Calculated properties

Al diffusion along the Σ9 (114)[1-10] symmetric tilt grain boundary in fcc Cu by DFT (PBEsol) (remark: the same calculation in r2SCAN missed its lab check; may depend on the cell's width) => activation energy in the easiest direction minus the bulk's -0.37 eV, activation energy in the easiest direction minus the bulk's, plus the segregation energy -0.48 eV
third intermediate in the aqueous cleavage of the Si-N bond of Si(NH2)(OH)2-N(SiH3)2 (a cluster model of silicon nitride) by F⁻ with NH4⁺, 3 further explicit waters, etchant at 1 mol/L, its parts already together, associative path; at this point: adduct by ωB97M-V/SMD//B3LYP-D4 => Si-N Wiberg bond order (bond to the leaving group) 0.41, intrinsic atomic orbital charge on the central Si 1.82 e, intrinsic atomic orbital charge on the leaving N -1.10 e, Si-F Wiberg bond order (new bond) 0.47